C (Fd-3m), O on C's site, charge -1, spin 1/2, about Cs symmetry, nucleus: C with 4 C at 1.47 to 1.55 Å, 1.47 Å from the atom with the most spin, mean of 2 alike by PBEsol on HSE06 geometries -> isotropic ¹³C hyperfine coupling a -14.1 MHz, axial ¹³C hyperfine coupling b (A∥ = a + 2b) 0.90 MHz, net spin on the atom (in its Voronoi cell) 0.002 electrons
silicon, interstitial B atom, net spin 0 μB at charge +1 and 1 μB at charge 0 by HSE06 hybrid DFT (remark: one charge is never the lowest (negative U)) -> transition level above valence band (+1/0) 0.98 eV, transition level below conduction band (+1/0) 0.16 eV; vs experimental value: Si (Fd-3m): defect level below the conduction band 0.13 eV (for B, interstitial, donor, (0/+), negative U)
vacancy-compensated Y-doped Hf₀.₅Zr₀.₅O₂ (monoclinic, P21/c) with 6.25% Y on cation sites and 1.56% vacancies on O sites, clamped to the polar phase's (111) plane at 0% biaxial strain, in its own lowest orientation, one quasi-random Hf15Zr15Y2O63 cell by r2SCAN+rVV10 (remark: the monoclinic phase is strongly distorted) -> density 7.677 g/cm³, effective polar phonon frequency 270 cm-1
the 180° domain wall on (21-30) in wurtzite AgI, an IDB* with a kink every 2½ cells, whose step moves those kinks by r2SCAN+rVV10 (remark: this method missed its lab check) -> expansion across the wall -28 pm
amorphous InGaZnO_x (In/Ga/Zn molar ratio 5/1/6), O atom (bonded to 3 In and 1 Zn; to 3 In without the defect; 2.72 Å from the defect) at an O vacancy holding one H (charge -1; as H on metal; the missing O was bonded to 3 In; nearest metals In at 1.9 Å, In at 2.2 Å, In at 2.4 Å, In at 2.5 Å and Ga at 3.6 Å) by HSE06 on r2SCAN geometries (remark: such values missed their lab check; a learned potential made the glass; it may ionize in a larger cell; metals trap two of the electrons, and in HSE06 such forms are almost never as stable as charge +1; includes a lasting rearrangement of the glass) -> quadrupole coupling C_Q of ¹⁷O 1.96 MHz
gas-phase reaction SiH(NMe2)3 + HF → SiF(NMe2)3 + H2 by PBE0-D3(BJ) (remark: not checked against measurements; the barrier from the reactants' complex may be much higher) -> activation enthalpy at 298 K (one step, from separated reactants) 101.2 kJ/mol, activation entropy at 298 K and 1 bar (one step, from separated reactants) -151 J/(mol K)
Cu-terminated θ-CuAl2(100) with a flat, clean surface, primitive surface cell by r2SCAN + Boltzmann transport (remark: this method missed its lab check on pure metals) -> diffuseness 1 - p of electron scattering (share of drift momentum lost, 0 if specular) 0.441, added resistivity times thickness per surface of a thick film (averaged over current directions) 6.43 μΩ cm nm, added resistivity times thickness per surface of a thick film (current along [001]) 5.73 μΩ cm nm, added resistivity times thickness per surface of a thick film (current along [010]) 7.14 μΩ cm nm, diffuseness 1 - p of electron scattering (share of drift momentum lost, 0 if specular) (before relaxation) 0.378, added resistivity times thickness per surface of a thick film (if it were fully diffuse) 14.59 μΩ cm nm
P21/c monoclinic phase of HfO₂ with Ti dopants occupying 12.5% of cation sites, stress-free, one quasi-random Hf28Ti4O64 cell by r2SCAN meta-GGA -> mean static permittivity (at fixed strain) 20.1, lowest principal static permittivity (at fixed strain) 15.7, middle principal static permittivity (at fixed strain) 21.2, highest principal static permittivity (at fixed strain) 23.5
surface reaction CH₃CH₂CH₃_ads → CH₃CH₂CH₂_ads + H_ads on NiSi(010) terminated by both Ni and Si atoms (axis convention b < a < c) by r2SCAN+rVV10//rev-vdW-DF2 (remark: not checked against measurements) -> reaction energy (each species adsorbed separately) -0.84 eV
gas-phase reaction HfCl4 + SiH(OSiH3)3 → HfHCl3 + SiCl(OSiH3)3, second reactant: a molecular model of a hydride; surface modeled: silica by transition-state theory with Eckart tunneling on ωB97M-V//ωB97X-D3(BJ) (remark: not checked against measurements; another of the model's groups binds in the highest saddle, which may lie too low) -> log10 of the rate constant in cm³ molecule⁻¹ s⁻¹ (100 °C, high-pressure limit) -24.4, log10 of the rate constant in cm³ molecule⁻¹ s⁻¹ (200 °C, high-pressure limit) -22.7, log10 of the rate constant in cm³ molecule⁻¹ s⁻¹ (300 °C, high-pressure limit) -21.5, log10 of the rate constant in cm³ molecule⁻¹ s⁻¹ (400 °C, high-pressure limit) -20.6
three-pulse thermal ALD process for RhAl with Rh(CH₂CHCH₂)(CO)₂ first, Al(CH₃)₃ second and H₂ third on Al- and Rh-co-terminated RhAl(110), doses: 10 Pa for 2 s then 100 Pa for 10 s then 100 Pa for 10 s, with 5 s purges by a mean-field microkinetic model on RPBE//rev-vdW-DF2 (worse than guessing on published processes) (remark: this model missed its lab check; the model has no sink for the precursor's carbon, so any that stays limits growth; self-limited growth, with solid C favoured) -> net Al growth per cycle (400 °C) 6.6 atoms/nm², net Rh growth per cycle (400 °C) 6.2 atoms/nm²
an isolated pair of neutral Y and La atoms, lowest electronic state found, spin-unrestricted by scalar-relativistic r2SCAN -> net number of unpaired spins (0.8 Å apart) 2, net number of unpaired spins (0.9 Å apart) 2, net number of unpaired spins (1 Å apart) 2, net number of unpaired spins (1.1 Å apart) 2, net number of unpaired spins (1.2 Å apart) 2, net number of unpaired spins (1.3 Å apart) 4
perovskite SrTiO3 with 3 Ba for Sr in 4 formula units, lowest arrangement found, (111) film at -2% biaxial strain, space group Pm, pseudocubic axes a ≤ b ≤ c by DFT (PBEsol) (remark: not checked against measurements; functionals disagree on how polar it is; for one orientation of the dopants; the cell is polar, so this may be a frozen ferroelectric's response; omits the quantum motion that keeps real SrTiO3 non-polar; includes local shifts around the defects) -> ionic polarization from formal charges 16.8 μC/cm²
a free-standing (101) film of 6 cation layers cut from tetragonal (P42/nmc) HfO2, indexed on a 3.6 × 3.6 × 5.2 Å cell, bare, doped with 1 Ti for Hf per 45 Å² cell, dopants in the outermost cation layer by r2SCAN+rVV10 (remark: this method missed its lab check; includes the doped film's leaving its phase) -> segregation energy from the film's middle (negative if favorable) -0.885 eV per Ti
bare Ta(110), reaction BuSH → SH* + C4H9* (BuSH = butanethiol), 1.23 nm² cell by rev-vdW-DF2//r2SCAN+rVV10 (remark: r2SCAN+rVV10 missed its lab check on barriers; a lower path may exist) -> activation barrier (from the adsorbed state) 0.54 eV, transition-state energy (relative to the separated reactants) -1.23 eV
cubic niobium (Im3̄m), S_Nb at the unstable stacking fault along the 1/2[11̄1] slip path on (110) by PBEsol on r2SCAN geometries (remark: not checked against measurements; a lower structure may be missing) -> segregation energy (on the site nearest the fault plane, negative if bound) -0.621 eV
amorphous form of InGaZnO₄, Ga atom (with a share of the trapped electrons; neighbours O at 1.88, 1.91 and 2.15 Å; nearest metal Zn at 2.43 Å; 2.56 Å from the defect) at interstitial H (charge -1; as a hydroxyl; nearest metals In at 2.5 Å, Ga at 2.6 Å, Ga at 2.7 Å, In at 2.8 Å and Ga at 2.9 Å) by r2SCAN meta-GGA (remark: not checked against measurements; a learned potential made the glass; metals trap two of the electrons, and in HSE06 such forms are almost never as stable as charge +1; without the cell's charged background, about 0.2 eV higher per unit of positive charge; with the core hole its sign may differ) -> initial-state Ga 1s binding-energy shift (relative to its element's mean in the defect-free film) 0.25 eV, initial-state Ga 1s binding-energy shift (relative to the same atom without the defect) 0.31 eV
Cp adsorbed on Si-terminated Mo3Si(110) by r2SCAN+rVV10//rev-vdW-DF2 (remark: the same calculation in rev-vdW-DF2 missed its lab check) -> formation energy (against CH4(g) and H2(g)) 5.91 eV
clean (0001) surface of ruthenium, (2,4-dimethylpentadienyl)(ethylcyclopentadienyl)ruthenium adsorbed on a full inhibitor layer of trimethoxy(propyl)silane (bound by Si(nPr)(OMe)3 → SiC6H15O3* + ½ H2; 1.9 per nm²), 1.57 nm² cell by optB88-vdW//r2SCAN+rVV10 (remark: not checked against measurements) -> molecular adsorption energy (negative if bound) -0.92 eV
SiPh(OMe)3 adsorbed on bare Co(0001), coverage 0.68 per nm², intact by rev-vdW-DF2 -> shortest bond from adsorbate C to surface Co 2.02 Å
ScRh3C (Pm-3m), r2SCAN structure by DFT (PBEsol) (remark: its Fermi surface is small, so slight doping could change this greatly) -> ballistic conductance per area (across the (001) plane) 0.0498 ×10¹⁵ S/m², ballistic conductance per area (across the (110) plane) 0.0458 ×10¹⁵ S/m², ballistic conductance per area (across the (111) plane) 0.0456 ×10¹⁵ S/m²
deposition of solid Mo from gaseous MoCl₄ and SiH₄ by MoCl₄ + 2 SiH₄ → Mo + 2 SiCl₂ + 4 H₂, with all other species gaseous by RPBE//rev-vdW-DF2 (remark: this method missed its lab check, putting depositions too far uphill) -> electronic reaction energy 0.53 eV, reaction free energy with each gas at 1 bar (200 °C) -1.40 eV, reaction free energy with each gas at 1 bar (300 °C) -1.76 eV, reaction free energy with each gas at 1 bar (400 °C) -2.13 eV
methylated amorphous SiO₂ with 2.8 Si-CH₃/nm² and 1.4 OH/nm² (model of SiOCH), reaction [C5H9N2]* + RuO4 → [C5H9N2]O2RuO2* at a full inhibitor layer of 1,3-dimethylimidazol-2-ylidene (bound by IMe + H* → C5H9N2*; 0.7 per nm²), 1.45 nm² cell by HSE06-D3(BJ)//r2SCAN+rVV10 (remark: not checked against measurements; an unconfirmed saddle; one patch of a glass that a learned potential made; the slab may have a lower form) -> transition-state energy (relative to the separated reactants) 0.16 eV, activation barrier (from the adsorbed state) 0.64 eV
Pt(MeCp)Me3 adsorbed on TiN(111), with a full layer of O in the places of the next N, coverage 1.08 per nm², intact by rev-vdW-DF2 (remark: not checked against measurements; an idealized termination; a bond of the surface opens) -> adsorption energy (negative if bound) -0.52 eV